First-principles data

When an O atom (bonded to 2 In and 2 Zn; 2.91 Å from the defect) at interstitial H (charge -1; as a hydroxyl; nearest metals Zn at 2.5 Å, In at 2.5 Å, Zn at 2.6 Å, In at 2.7 Å and Zn at 2.7 Å) in amorphous oxide of In and Zn in the atomic ratio 1:3 is calculated with r2SCAN meta-GGA (remark: not checked against measurements; a learned potential made the glass; it may ionize in a larger cell; metals trap two of the electrons, and in HSE06 such forms are almost never as stable as charge +1; without the cell's charged background, about 0.2 eV higher per unit of positive charge; with the core hole its sign may differ), the ΔEB(O 1s, initial state) with respect to the pristine-film O average is -0.14 eV and the defect-induced initial-state shift in the O 1s binding energy of the same atom is -0.19 eV.
We ran r2SCAN meta-GGA on an O atom (bonded to 1 In and 2 Ga; to 1 In and 3 Ga without the defect; 3.62 Å from the defect) at interstitial H (charge -1; as a hydroxyl; nearest metals Ga at 2.2 Å, In at 2.6 Å, Ga at 2.8 Å, Ga at 2.8 Å and Ga at 3.1 Å) in amorphous oxide of In and Ga in the atomic ratio 1:5 (remark: not checked against measurements; a learned potential made the glass; metals trap two of the electrons, and in HSE06 such forms are almost never as stable as charge +1; includes a lasting rearrangement of the glass; without the cell's charged background, about 0.2 eV higher per unit of positive charge; with the core hole its sign may differ) and found that its ΔEB(O 1s, initial state) with respect to the pristine-film O average is -0.64 eV and its defect-induced initial-state shift in the O 1s binding energy of the same atom is 0.03 eV.
We ran r2SCAN meta-GGA on an O atom (bonded to 2 In and 1 Ga; 2.63 Å from the defect) at an O vacancy (charge +2; the missing O was bonded to 2 Ga; nearest metals Ga at 1.6 Å, Ga at 2.7 Å, Zn at 2.8 Å, Ga at 3.1 Å and In at 3.5 Å) in amorphous oxide with a metal composition of In:Ga:Zn = 1:3:2 (remark: not checked against measurements; a learned potential made the glass; includes a lasting rearrangement of the glass; without the cell's charged background, about 0.2 eV higher per unit of positive charge; with the core hole its sign may differ) and found that its ΔEB(O 1s, initial state) with respect to the pristine-film O average is -0.06 eV and its defect-induced initial-state shift in the O 1s binding energy of the same atom is 0.30 eV.
When an O atom (bonded to 3 In; to 3 In and 1 Ga without the defect; 2.04 Å from the defect) at an O vacancy (charge +2; the missing O was bonded to 2 In and 2 Zn; nearest metals Zn at 2.2 Å, In at 2.3 Å, In at 2.5 Å, Zn at 2.5 Å and In at 3.4 Å) in amorphous oxide with a metal composition of In:Ga:Zn = 10:1:1 is calculated with r2SCAN meta-GGA (remark: not checked against measurements; a learned potential made the glass; without the cell's charged background, about 0.2 eV higher per unit of positive charge; with the core hole its sign may differ), the ΔEB(O 1s, initial state) with respect to the pristine-film O average is 0.21 eV and the defect-induced initial-state shift in the O 1s binding energy of the same atom is -0.01 eV.
We ran r2SCAN meta-GGA on an O atom (bonded to 1 In and 3 Zn; 3.66 Å from the defect) at an O vacancy (charge 0; the missing O was bonded to 1 In and 3 Zn; nearest metals In at 1.9 Å, Zn at 2.0 Å, Zn at 2.3 Å, Zn at 2.4 Å and In at 2.9 Å) in amorphous In-Zn oxide (In:Zn = 1:1) (remark: not checked against measurements; a learned potential made the glass; it may ionize in a larger cell; with the core hole its sign may differ) and found that its ΔEB(O 1s, initial state) with respect to the pristine-film O average is 0.66 eV and its defect-induced initial-state shift in the O 1s binding energy of the same atom is 0.16 eV.
When an O atom (bonded to 2 In and 2 Zn; 3.73 Å from the defect) at an O vacancy with one H 2.2 Å away (charge -1; as H on metal; the missing O was bonded to 2 Ga and 1 Zn; the metals nearest to the vacant site are Ga at 1.6 Å, Ga at 1.6 Å, Zn at 2.1 Å, Ga at 3.2 Å and Zn at 3.4 Å) in amorphous InGaZnO4 generated with a cooling rate of 3 K/ps is calculated with r2SCAN meta-GGA (remark: not checked against measurements; a learned potential made the glass; metals trap two of the electrons, and in HSE06 such forms are almost never as stable as charge +1; without the cell's charged background, about 0.2 eV higher per unit of positive charge; with the core hole its sign may differ), the ΔEB(O 1s, initial state) with respect to the pristine-film O average is -0.19 eV and the defect-induced initial-state shift in the O 1s binding energy of the same atom is 0.01 eV.
We ran r2SCAN meta-GGA on an O atom (bonded to 2 Ga and 1 Zn; 2.60 Å from the defect) at interstitial H (charge -1; as H on metal; nearest metals Ga at 1.6 Å, Ga at 2.3 Å, Ga at 2.5 Å, Ga at 2.7 Å and Ga at 3.0 Å) in amorphous oxide with a metal composition of In:Ga:Zn = 2:3:1 (remark: not checked against measurements; a learned potential made the glass; usually not the lowest form at this charge; without the cell's charged background, about 0.2 eV higher per unit of positive charge; with the core hole its sign may differ) and found that its ΔEB(O 1s, initial state) with respect to the pristine-film O average is -0.01 eV and its defect-induced initial-state shift in the O 1s binding energy of the same atom is -0.02 eV.
We ran r2SCAN meta-GGA on an O atom (bonded to 2 In and 2 Zn; 3.97 Å from the defect) at interstitial H (charge -1; as a hydroxyl; nearest metals Zn at 2.5 Å, Zn at 2.7 Å, Zn at 2.8 Å, Zn at 2.8 Å and Ga at 3.0 Å) in amorphous In-Ga-Zn oxide (In:Ga:Zn = 1:1:4) (remark: not checked against measurements; a learned potential made the glass; metals trap two of the electrons, and in HSE06 such forms are almost never as stable as charge +1; without the cell's charged background, about 0.2 eV higher per unit of positive charge; with the core hole its sign may differ) and found that its ΔEB(O 1s, initial state) with respect to the pristine-film O average is 0.57 eV and its defect-induced initial-state shift in the O 1s binding energy of the same atom is -0.23 eV.
We ran r2SCAN meta-GGA on an O atom (bonded to 3 Ga; to 4 Ga without the defect; 2.48 Å from the defect) at an O vacancy holding one H (charge +1; as H on metal; the missing O was bonded to 2 Ga and 1 Zn; nearest metals Ga at 1.6 Å, Zn at 1.9 Å, Ga at 2.1 Å, Zn at 3.4 Å and Zn at 3.7 Å) in amorphous Ga-Zn oxide (Ga:Zn = 2:1) (remark: not checked against measurements; a learned potential made the glass; without the cell's charged background, about 0.2 eV higher per unit of positive charge; with the core hole its sign may differ) and found that its ΔEB(O 1s, initial state) with respect to the pristine-film O average is -0.73 eV and its defect-induced initial-state shift in the O 1s binding energy of the same atom is -0.38 eV.
We ran r2SCAN meta-GGA on an O atom (bonded to 3 In and 1 Ga; 3.07 Å from the defect) at an O vacancy holding one H (charge -1; as H on metal; the missing O was bonded to 2 In and 2 Ga; nearest metals Ga at 1.9 Å, In at 2.1 Å, In at 2.2 Å, Ga at 2.3 Å and Ga at 3.6 Å) in amorphous oxide of In and Ga in the atomic ratio 1:1 (remark: not checked against measurements; a learned potential made the glass; metals trap two of the electrons, and in HSE06 such forms are almost never as stable as charge +1; without the cell's charged background, about 0.2 eV higher per unit of positive charge; with the core hole its sign may differ) and found that its ΔEB(O 1s, initial state) with respect to the pristine-film O average is -0.06 eV and its defect-induced initial-state shift in the O 1s binding energy of the same atom is 0.20 eV.
We ran r2SCAN meta-GGA on an O atom (bonded to 4 Zn; 3.31 Å from the defect) at interstitial H (charge -1; as a hydroxyl; nearest metals Zn at 2.4 Å, Zn at 2.6 Å, Zn at 2.6 Å, Zn at 2.6 Å and Zn at 2.7 Å) in amorphous oxide of Ga and Zn in the atomic ratio 1:2 (remark: not checked against measurements; a learned potential made the glass; metals trap two of the electrons, and in HSE06 such forms are almost never as stable as charge +1; includes a lasting rearrangement of the glass; without the cell's charged background, about 0.2 eV higher per unit of positive charge; with the core hole its sign may differ) and found that its ΔEB(O 1s, initial state) with respect to the pristine-film O average is -0.06 eV and its defect-induced initial-state shift in the O 1s binding energy of the same atom is -0.17 eV.
We ran r2SCAN meta-GGA on an O atom (bonded to 1 In, 1 Ga and 1 Zn; 3.24 Å from the defect) at interstitial H (charge -1; as a hydroxyl; nearest metals Zn at 2.6 Å, Zn at 2.7 Å, Zn at 2.9 Å, Ga at 3.0 Å and In at 3.2 Å) in amorphous oxide with a metal composition of In:Ga:Zn = 1:3:6 (remark: not checked against measurements; a learned potential made the glass; it may ionize in a larger cell; metals trap two of the electrons, and in HSE06 such forms are almost never as stable as charge +1; without the cell's charged background, about 0.2 eV higher per unit of positive charge; with the core hole its sign may differ) and found that its ΔEB(O 1s, initial state) with respect to the pristine-film O average is 0.11 eV and its defect-induced initial-state shift in the O 1s binding energy of the same atom is 0.06 eV.
When an O atom (bonded to 2 In and 1 Zn; 2.71 Å from the defect) at an O vacancy (charge 0; the missing O was bonded to 3 In and 1 Zn; nearest metals In at 1.7 Å, Zn at 1.8 Å, In at 2.1 Å, In at 2.6 Å and Zn at 3.5 Å) in amorphous In-Ga-Zn oxide (In:Ga:Zn = 2:1:2) is calculated with r2SCAN meta-GGA (remark: not checked against measurements; a learned potential made the glass; with the core hole its sign may differ), the ΔEB(O 1s, initial state) with respect to the pristine-film O average is 0.14 eV and the defect-induced initial-state shift in the O 1s binding energy of the same atom is 0.30 eV.
We ran r2SCAN meta-GGA on an O atom (bonded to 1 In, 1 Ga and 1 Zn; 2.53 Å from the defect) at an O vacancy (charge +2; the missing O was bonded to 2 In and 1 Ga; nearest metals Ga at 1.7 Å, In at 2.1 Å, In at 2.3 Å, In at 3.2 Å and Ga at 3.3 Å) in amorphous oxide with a metal composition of In:Ga:Zn = 3:1:1 (remark: not checked against measurements; a learned potential made the glass; without the cell's charged background, about 0.2 eV higher per unit of positive charge; with the core hole its sign may differ) and found that its ΔEB(O 1s, initial state) with respect to the pristine-film O average is 0.16 eV and its defect-induced initial-state shift in the O 1s binding energy of the same atom is 0.17 eV.
We ran r2SCAN meta-GGA on an O atom (bonded to 4 In; 2.53 Å from the defect) at an O vacancy with one H 3.3 Å away (charge -1; as H on metal; the missing O was bonded to 3 In; the metals nearest to the vacant site are In at 1.4 Å, In at 1.9 Å, In at 2.3 Å, In at 3.1 Å and In at 3.8 Å) in amorphous In2O3 (remark: not checked against measurements; a learned potential made the glass; metals trap two of the electrons, and in HSE06 such forms are almost never as stable as charge +1; without the cell's charged background, about 0.2 eV higher per unit of positive charge; with the core hole its sign may differ) and found that its ΔEB(O 1s, initial state) with respect to the pristine-film O average is 0.15 eV and its defect-induced initial-state shift in the O 1s binding energy of the same atom is 0.05 eV.
When an O atom (bonded to 1 Ga and 2 Zn; to 1 Ga and 3 Zn without the defect; 3.68 Å from the defect) at interstitial H (charge +1; as a hydroxyl; nearest metals Zn at 2.6 Å, Zn at 2.6 Å, Zn at 2.7 Å, Zn at 3.1 Å and Ga at 3.4 Å) in amorphous oxide of Ga and Zn in the atomic ratio 1:5 is calculated with r2SCAN meta-GGA (remark: not checked against measurements; a learned potential made the glass; includes a lasting rearrangement of the glass; without the cell's charged background, about 0.2 eV higher per unit of positive charge; with the core hole its sign may differ), the ΔEB(O 1s, initial state) with respect to the pristine-film O average is 0.35 eV and the defect-induced initial-state shift in the O 1s binding energy of the same atom is 0.17 eV.